At the r²SCAN+rVV10 level, polar orthorhombic (Pca21) ZrO2 with Ti on 6.25% of the cation sites ((111) film at +2% biaxial strain, one quasi-random Zr30Ti2O64 cell, uniform polarization reversal with the polar and spacer layers swapping roles) shows a mean anion travel with respect to the cation sublattice of 0.474 angstrom and an effective charge of an anion over its travel of -1.95 e.
At the scalar-relativistic r²SCAN level, an isolated K⁰–Br⁰ atom pair (lowest-energy electronic state found) shows an E(next) − E(lowest) for the electron configurations found at R = 0.45 Å of 0.18 eV, an E(next) − E(lowest) for the electron configurations found at R = 0.5 Å of 0.04 eV, an E(next) − E(lowest) for the electron configurations found at R = 0.6 Å of 0.04 eV, an E(next) − E(lowest) for the electron configurations found at R = 0.7 Å of 0.93 eV, an E(next) − E(lowest) for the electron configurations found at R = 0.8 Å of 0.80 eV and an E(next) − E(lowest) for the electron configurations found at R = 0.9 Å of 0.65 eV.
According to r²SCAN+rVV10 on rev-vdW-DF2 geometries, an ordered monolayer of the thiol C4H10S (R-SH → RS* + ½ H2, R = butyl) on (111) face of bare copper (coverage 5.21 molecules nm⁻², 2 per surface cell) (remark: this kind of calculation missed its lab check; without the metal adatoms that real thiolates bind; such changes were mostly too negative) has a coating-induced work function change of -1.50 eV.
According to DD-PBE0 on HSE06 geometries, an O-site vacancy in rutile germanium(IV) oxide [P4_2/mnm] (charge +1, spin 1/2, about C2v symmetry, nucleus: Ge with 6 O at 1.87 to 1.91 Å, 3.42 Å from the atom with the most spin, mean of 4 alike) (remark: this charge is never the stable one; the isotropic part lacks core polarization) has an isotropic hyperfine coupling A_iso of the ⁷³Ge nucleus of -10.6 MHz and a ⁷³Ge dipolar hyperfine constant T (A∥ = a_iso + 2T) of -0.27 MHz.
According to r²SCAN+SOC + Boltzmann transport with a constant mean free path, LiIrIn2 [Fm-3m] (r2SCAN structure) (remark: not checked against measurements) has a Δρ⊥/ρ0 (orbital, averaged over three axes, Bλ = 100 T·nm) of 0.23 %, a Δρ⊥/ρ0 (orbital, averaged over three axes, Bλ = 1000 T·nm) of 13 %, an ordinary (orbital) longitudinal magnetoresistance averaged over three axes at a field–mean-free-path product of 100 T nm of 0.19 % and an ordinary (orbital) longitudinal magnetoresistance averaged over three axes at a field–mean-free-path product of 1000 T nm of 10 %.
At the ωB97M-V//ωB97X-D3(BJ) level, dissociative electron capture by gaseous LaCl3(OH2) to form the LaCl3⁻ anion and neutral H2O (remark: not checked against measurements) shows a reaction threshold energy from thermochemistry at 0 K of -0.34 eV.
At the r²SCAN + Boltzmann transport level, fcc Ir(111) roughened by a two-layer-high mound of about one monolayer of its own atoms (102 Å² surface supercell) (remark: this method missed its lab check) shows a diffusivity of surface scattering, 1 - p (0 if perfectly specular) of 0.904 and a surface-scattering contribution to the resistivity–thickness product per surface, thick-film limit of 5.30 μΩ cm nm.
According to ωB97M-V/SMD//B3LYP-D4, the aqueous cleavage of the B-O bond of [B(OH)F2-OSiH3]⁻ (a cluster model of borosilicate glass) by HF with H3O⁺ (3 further explicit waters, etchant at 1 mol/L, its parts already together, dissociative path) (remark: this method missed its lab check) has a ΔE‡_elec(gas) contribution to ΔG‡ (25 °C) of 36.3 kJ mol⁻¹, a continuum solvation correction ΔΔG_solv to the free-energy barrier at 25 °C of 13.6 kJ mol⁻¹, a zero-point correction to the Gibbs free energy barrier at 25 °C of -4.1 kJ mol⁻¹, a thermal contribution to the activation enthalpy (excluding zero-point energy) at 25 °C of 3.3 kJ mol⁻¹ and an entropic barrier −TΔS‡ at 25 °C of -7.1 kJ mol⁻¹.
At the optB88-vdW//r²SCAN+rVV10 level, (benzene)(1,3-cyclohexadiene)ruthenium adsorbed on pristine TiN(100) (in-plane cell area 1.16 nm²) (remark: not checked against measurements; the adsorbed molecule has a nearly broken bond) shows an energy of molecular adsorption, with negative values meaning bound of -1.15 eV.
At the ωB97X-D3(BJ) level, gaseous CHF=CH (name: 2-fluorovinyl radical) shows a r(C-C) of 1.301 angstrom, a length of the shortest C-H bond of 1.076 angstrom, a longest C–H bond distance of 1.085 angstrom and a C–F bond length of 1.358 angstrom.
According to RPBE, the (22-43)[1-100] symmetric tilt grain boundary in hcp Ti (remark: not checked against measurements; the boundary is a wide layer) has a work of separation of 3.19 J/m².
At the r²SCAN+rVV10 level, interstitial Zn in trigonal tellurium shows a minimum Zn–Te interatomic distance in charge state +2 of 2.59 angstrom and a minimum Zn–Te interatomic distance in charge state 0 of 2.53 angstrom.
According to r²SCAN+rVV10, cubic rocksalt (B1) AlN with 25% indium substitution on the cation sublattice (relaxed lattice parameters and positions (zero stress), one Al36In12N48 SQS, no configurational averaging) (remark: this method missed its lab check) has an E − Ewz of 515.6 meV per formula unit.
According to PBEsol (partly with r²SCAN force constants) + T-matrix and Boltzmann transport, substitutional In on the Be site in wurtzite beryllium monoxide (q = -1, without phonon-carrier scattering, orientational average) (remark: the same calculation in r2SCAN missed its lab check on dopants that give free carriers; the defect's scattering is probably a little low; from a small supercell, whose images affect the defect strongly) has a κph (T = 300 K, n_def = 1 × 10¹⁷ cm⁻³) of 369 W m-1 K-1, a κL at 300 K with 1 × 10¹⁸ defects/cm³ of 356 W m-1 K-1, a 300 K lattice thermal conductivity at a defect density of 1E19 cm-3 of 280 W m-1 K-1, a phonon thermal conductivity at 300 K and a defect density of 1 × 10²⁰ cm⁻³ of 109 W m-1 K-1 and a κ_lat(300 K) at a defect concentration of 1×10²¹ cm⁻³ of 24.4 W m-1 K-1.
According to LC-ωPBE-D3(BJ)/SMD//B3LYP-D4, aqueous Si-O scission with H2O2 as the etching species (no O-O cleavage, Si(OSiH3)3-OH cluster for SiO2) (extra explicit waters: 3, etchant: 1 M, mechanism: associative) (remark: this method missed its lab check; the change with temperature is unreliable) has a log10 of the reaction rate per bond in 1/s from the Eyring equation at 80 °C with 1 M etchant of -1.8.
At the r2SCAN meta-GGA level, an O atom (bonded to 3 In and 1 Zn at 2.02 to 2.23 Å) in amorphous In-Ga-Zn oxide (In:Ga:Zn = 2:1:2) (defect-free, quenched sample 2) (remark: such values missed their lab check; a learned potential made the glass) shows a ¹⁷O quadrupolar coupling constant C_Q of -1.84 MHz and an asymmetry ηQ of the quadrupole coupling tensor of 0.72.
According to ωB97X-D3(BJ), the gas-phase reaction of Al(CH3)3 with CH3CH(CH3)OH to form Al(CH3CH(CH3)O)(CH3)2 by proton transfer and CH4 elimination has an interatomic distance R(Al-O) of the newly created bond in the first product of 1.70 angstrom, a Mayer bond order (MBO) of the newly formed Al–O bond in the first product of 1.14, a q_Hirshfeld(Al) in product 1 of 0.61 e, a distance between the newly bonded H and C atoms in the second product of 1.10 angstrom and a Mayer bond order of the new H-C bond in the second product of 1.00.
According to RPBE//r²SCAN+rVV10, the reaction Cl* + H* → HCl(g) (recombinative desorption) at the two atoms of one dimer (Ge-Cl and Ge-H) on otherwise H-covered Ge(001)-2×1, strained by −1.5% in its plane (2.48 nm² cell) (remark: not checked against measurements) has a net reaction energy to the desorbed, separated products of 1.41 eV, a ΔE(ads. products), pre-desorption reaction energy of 1.45 eV and an energy needed to release the adsorbed product into the gas phase of -0.04 eV.
According to rev-vdW-DF2, cyclo[CCHCH(O)CHCHCH](ads) + O(ads) → cyclo[CCCH(O)CHCHCH](ads) + OH(ads) on Mo(110) (remark: not checked against measurements) has a ΔEr (each adsorbed species calculated separately) of 1.03 eV.
According to harmonic transition-state theory on RPBE//rev-vdW-DF2, the reaction MoOCl4* + Si* → MoOCl3* + SiCl* on Si-terminated Mo5Si3(110) (remark: a bond is so stretched that an adsorbate may be little more than its pieces) has a log10 of the backward rate constant in site⁻¹ s⁻¹ at 300 °C and unit coverages of -4.7.
According to r2SCAN meta-GGA, polar orthorhombic (Pca21) Hf0.5Zr0.5O2 with Er on 6.25% of the cation sites and compensating vacancies on 1.56% of the O sites (stress-free, one quasi-random Hf15Zr15Er2O63 cell, uniform polarization reversal through the tetragonal structure) (remark: not checked against measurements) has a ferroelectric switching barrier of 47.1 meV per formula unit, an end-point energy difference of the switching path (final minus initial) at fixed dopant arrangement of 14.5 meV per formula unit and a half the switched polarization along c of 47.4 μC cm⁻².
At the scalar-relativistic r²SCAN level, an isolated K⁰–Os⁰ atom pair (lowest state found, E(AB) − E(A) − E(B)) (remark: not checked against measurements) shows an interaction energy at a separation of 0.7 Å of 628.1 eV, an interaction energy at a separation of 0.8 Å of 373.6 eV and an interaction energy at a separation of 0.9 Å of 226.4 eV.
At the PBEsol + Boltzmann transport with a constant relaxation time level, LiMg2Tl [Fm-3m] (r2SCAN structure) (remark: the same calculation in r2SCAN missed its lab check on Hall coefficients for a constant mean free path; the lattice has imaginary phonons at 295 K in one or more functionals) shows a 295 K ordinary Hall coeff. (low field, − for electrons, + for holes) of 5.27 ×10⁻¹⁰ m³/C.
According to r²SCAN+rVV10, a substrate-free film with 3 layers of cations cut parallel to (010) from a theta-phase Al2O3 crystal (C2/m) (clean slab, indexed to a 11.8 × 2.9 × 5.6 Å bulk cell) (remark: not checked against measurements; the film left that phase as it relaxed, and what it became depends on the search) has a bond length averaged over cation layer 1 as counted from each of the two surfaces of 1.780 angstrom and a bond length averaged over cation layer 2 as counted from each of the two surfaces of 1.830 angstrom.
At the PBEsol + transition-state theory with r²SCAN vibrations level, orthorhombic NiSi (nickel monosilicide) [Pnma] (stoichiometric composition) (remark: the same calculation in r2SCAN missed its lab check on diffusion in compounds; a lower path may exist) shows an Ea(Df.u., ∥ a, 300 °C) for net transport of whole formula units, non-tracer of 3.34 eV, a common logarithm of the a-axis net-transport diffusivity (not the tracer value) of whole formula units in cm²/s at 100 °C of -45.5, a common logarithm of the a-axis net-transport diffusivity (not the tracer value) of whole formula units in cm²/s at 300 °C of -29.7 and a common logarithm of the a-axis net-transport diffusivity (not the tracer value) of whole formula units in cm²/s at 400 °C of -25.3.
At the DD-RSH-CAM level, substitutional F on the C site in monoclinic B4C (tetraboron carbide) [Cm] (Wyckoff 2a site, 4-fold coordinated by B, mean neighbour distance 1.56 Å) shows a trap level Et − Ev (1+/1-) of 1.82 eV and a trap depth Ec − Et (1+/1-) of 2.19 eV.
At the r2SCAN meta-GGA level, H trapped at a vacancy of Al in Al3Sc [Pm-3m] (H next to 1 Al and 2 Sc) shows a d_min(H-Al) of 1.78 angstrom, a d_min(H-Sc) of 2.12 angstrom and a H offset from the closest perfect-lattice Al position (a vacancy) of 1.44 angstrom.
According to scalar-relativistic r²SCAN, an isolated Ar⁰–Cs⁰ atom pair (lowest-energy electronic state found) has a HOMO level at 3.25 Å separation of -2.19 eV, a HOMO level at 3.5 Å separation of -2.21 eV and a HOMO level at 3.75 Å separation of -2.23 eV.
At the HSE06 (relaxed in HSE06) level, (O2)_i in a-InZnO (In:Zn = 1:3) (at a site beside a void where it rests at charge -1 as a superoxide ion, with O bonded to Zn at 2.15 Å, Zn at 2.31 Å, and O bonded to Zn at 2.06 Å, Zn at 2.21 Å, Fermi level at the conduction band minimum, against O2 gas) (remark: a learned potential made the glass; not checked against measurements, and a related check on crystals missed; without dispersion; one site in one model) shows an E_f (q = -1) of 0.56 eV and an E_f (q = -2) of 0.26 eV.
According to PBE0-D3(BJ)/SMD//B3LYP-D4 with 12 explicit outer waters, [TaO(OH)3(H2O)2](aq) + H⁺(aq) + Cl⁻(aq) = [TaCl(OH)4(H2O)](aq) + H2O (remark: not checked against measurements, and ωB97M-V/SMD's mean absolute error on binding constants is 1.8 log units) has a log K at 25 °C of -0.5.
According to ωB97M(2)//PBE0-D3(BJ), the gas-phase reaction Al(CH3)2Cp → Al(cyclo[CCHCHCHCH])(CH3) + CH4 (remark: the same calculation in ωB97M-V missed its lab check on main-group barriers) has an enthalpy barrier at 298 K for one step of 282.3 kJ mol⁻¹.
At the ωB97X-D3(BJ) level, the gas-phase reaction of RhCl(CO)2 with CH3CH(CH3)OH to form Rh(CH3CH(CH3)O)(CO)2 by proton transfer and HCl elimination shows an interatomic distance R(Rh-O) of the newly created bond in the first product of 1.98 angstrom, a Mayer bond order (MBO) of the newly formed Rh–O bond in the first product of 0.57, a q_Hirshfeld(Rh) in product 1 of 0.20 e, a distance between the newly bonded H and Cl atoms in the second product of 1.28 angstrom and a Mayer bond order of the new H-Cl bond in the second product of 0.99.